transition-state theory on r2SCAN+rVV10 gives the reaction SiH2Cl2 → SiH2Cl* + Cl* (dissociative adsorption) on bare Si(100)-p(2×2) with asymmetric dimers (cell area 1.18 nm²) (remark: this method missed its lab check on barriers; a barrierless path may exist) a log10 of the rate constant (s⁻¹) for reaction from the adsorbed state at 400 °C of 11.3. HSE predicts that the H-C pair (H_i–C_N) in B1 N1 in F-43m (charge -1, spin 1/2, about Cs symmetry, nucleus: B with 1 C at 1.56 Å and 3 N at 1.58 to 1.59 Å, 2.16 Å from the atom with the most spin) (remark: this charge is never the stable one) has a ¹¹B quadrupolar coupling constant CQ of -1.53 MHz, a nuclear quadrupole coupling asymmetry η of 0.06, a N↑ − N↓ in the atom's Voronoi cell of 0.038 electrons, a net s-electron spin within the atom's projector augmented-wave sphere of 0.005 electrons and a p contribution to the site's PAW-sphere spin magnetisation of 0.008 electrons. TASK predicts that substitutional In on the As site near the In-terminated InAs(001) surface covered with HfO2 (5.0 Å into the InAs from interface 2, the lower cation-terminated (001) face of InAs against HfO2, at a site bonded to 4 In) (remark: one site in one model; one charge is only metastable; includes a wider rearrangement of the stack; the same calculation in HSE06 missed its lab check) has a (+3/+2) charge transition level above the VBM of InAs of -0.44 eV. LAK ΔSCF on r2SCAN geometries gives a metal with a share of the trapped electrons at an O vacancy holding one H (charge -1; with two electrons trapped on metals) in amorphous indium gallium zinc oxide with an atomic ratio of In:Ga:Zn = 1:4:1 (remark: not checked against measurements; a learned potential made the glass; without the cell's charged background, about 0.2 eV higher per unit of positive charge; some sites may ionize in a larger cell; some sites include a lasting rearrangement of the glass; most sites are probably less stable than at charge +1) a highest Zn 2p core-level shift among 4 Zn sites, relative to the mean Zn 2p binding energy of the defect-free film of 0.38 eV. optB88-vdW//rev-vdW-DF2 predicts that Si2Cl6(ads) on (Co,Si)-terminated CoSi(100) with Cl preadsorbed at 6.8 nm⁻² (supercell area of 1.17 nm²) (remark: the same calculation in rev-vdW-DF2 missed its lab check on clean surfaces) has an Ead (negative = bound) of -0.67 eV. r²SCAN predicts that a Ge atom occupying a Ti lattice site (GeTi) in anatase (TiO2) (remark: this charge state isn't settled) has a germanium Bader net charge at a total defect charge of +2 of 2.60 e. LAK on r2SCAN geometries gives a Ga atom (neighbours O at 1.82, 1.87, 1.88 and 1.88 Å; nearest metal Ga at 2.87 Å; 2.18 Å from the defect) at an O vacancy holding two H (charge +1; as H2; the missing O was bonded to 2 Ga and 2 Zn; nearest metals Ga at 2.2 Å, Ga at 2.3 Å, Zn at 2.3 Å, Zn at 2.4 Å and Zn at 3.4 Å) in amorphous Ga-Zn oxide (Ga:Zn = 2:1) (remark: a learned potential made the glass; this form is never the stable one in HSE06) a s-channel spin population in the atom's projector augmented-wave sphere of 0.001 electrons, a p spin population ρp inside the atom's PAW sphere of 0.001 electrons and a local d spin magnetization in the PAW sphere of 0.002 electrons. PBE0-D3(BJ)//ωB97X-D3(BJ) predicts that the gas-phase dissociative electron attachment e⁻ + NbCl4(OtBu) → NbCl4⁻ + OtBu (remark: not checked against measurements) has a thermodynamic threshold (T = 0 K) of 0.79 eV. transition-state theory on RPBE with r2SCAN+rVV10's prefactor predicts that a titanium adatom on gold (111) (remark: the same calculation in r2SCAN+rVV10 missed its lab check on barriers; the adatom is metastable, as it's lower once it enters or rearranges the surface; only a scale, as the barrier is under 3 kT) has a k_hop per path along the easiest direction (T = 25 °C) of 9.7e+11 s⁻¹, a k_hop per path along the easiest direction (T = 100 °C) of 1.2e+12 s⁻¹, a k_hop per path along the easiest direction (T = 250 °C) of 1.5e+12 s⁻¹ and a k_hop per path along the easiest direction (T = 400 °C) of 1.8e+12 s⁻¹. PBEsol on HSE06 geometries gives N on O's site with added H (charge +3; spin moment 1 μB; 5.8 Å into the amorphous InGaZn4O7 from the interface; nearest its centre are H at 1.7 Å, N at 1.7 Å and In at 1.7 Å) in a stack of a-Al2O3 on a-InGaZn4O7 (remark: atoms' shifts narrowly missed their lab check; one small model of the interface; includes a wider rearrangement of the stack; atoms move off their sites) a defect-induced initial-state Zn 2p core-level shift for one atom 2.8 Å from the defect center of 0.56 eV, a defect-induced initial-state In 3d core-level shift for one atom 2.8 Å from the defect center of 0.10 eV, a defect-induced initial-state O 1s core-level shift for one atom 2.9 Å from the defect center of 0.77 eV, a defect-induced initial-state Zn 2p core-level shift for one atom 3.2 Å from the defect center of 0.36 eV, a defect-induced initial-state O 1s core-level shift for one atom 3.3 Å from the defect center of 0.40 eV and a defect-induced initial-state Ga 2p core-level shift for one atom 3.3 Å from the defect center of 0.50 eV. B3LYP-D4/C-PCM with 12 explicit outer waters gives aqueous [Au(C2HO4)(H2O)] (linear, singlet, ligand bound by 1 carboxyl O, protonated at carboxyl O; ligand, in any protonation state: oxalate) an average bond distance between Au and the carboxyl O of the ligand of 2.041 angstrom, a ⟨r(Au–OH2)⟩ of 2.060 angstrom, a hydrogen-bond number NHB (donor: solute, acceptor: outer waters) of 3 and a total number of HBs accepted from the outer solvating waters of 4. RPBE on rescaled r2SCAN geometries gives cleavage through a sheet of Os on Ir sites in the (111) plane of Ir in Fm-3m (3.91 Os per nm² or 1 per 4 primitive cells of the plane, neutral cell, cut between atomic planes 2.22 Å apart) (remark: not checked against measurements) a relaxed cleavage energy (sum over both faces) of 4.33 J m⁻². TASK predicts that an N vacancy near the interface of Al2O3 on Al0.25Ga0.75N(0001) (6.1 Å into the Al0.25Ga0.75N from interface 2, the N face, (000-1), of Al0.25Ga0.75N against Al2O3, at a site bonded to 4 Ga) (remark: one site in one model; the same calculation in HSE06 missed its lab check) has an effective correlation energy U (negative for negative-U behavior), charge state +1 of 2.51 eV and an effective correlation energy U (negative for negative-U behavior), charge state 0 of 0.01 eV. transition-state theory on r2SCAN+rVV10 gives the etch step (*O)SiF3 + Cl2(g) → *OCl + SiClF3(g) (Cl2 breaking the last Si-O back bond; once the site has reacted with 1 HF) on amorphous SiO2 with 4.1 F per nm² (at a site where one Si atom starts bonded to F at 1.56, F at 1.56, F at 1.57, O at 1.60 Å, 1.45 nm² cell) (remark: this method missed its lab check on barriers; a lower path may exist; one patch of a glass that a learned potential made; one site of one small amorphous model; the surface is metastable, as it has a lower form) a log10 of the rate of passing over the activation barrier in s⁻¹ per available site, gas reactant at 1 Torr, 25 °C of -46.3, a log10 of the rate of passing over the activation barrier in s⁻¹ per available site, gas reactant at 1 Torr, 250 °C of -25.5, a log10 of the rate of passing over the activation barrier in s⁻¹ per available site, gas reactant at 1 Torr, 600 °C of -14.3, a log10 of the rate constant (s⁻¹) from the adsorbed state at 25 °C of -40.1 and a log10 of the rate constant (s⁻¹) from the adsorbed state at 250 °C of -18.0. optB88-vdW//rev-vdW-DF2 gives breakdown of AlH(CH3)2F already adsorbed on Al/Ru-terminated RuAl(110) into AlH(CH3)F* and CH3* (remark: this method puts whole depositions too far uphill) a reaction energy with each species adsorbed separately of -0.83 eV. binary-encounter-Bethe (BEB) theory on G0W0 levels//ωB97X-D3(BJ) gives gaseous ZrF2(NMe2)2 (name: bis(dimethylamido)difluorozirconium) (remark: not checked against measurements) a peak total electron-impact ionisation cross-section of 23.3 Å² and an electron energy at the ionization cross section maximum of 82 eV.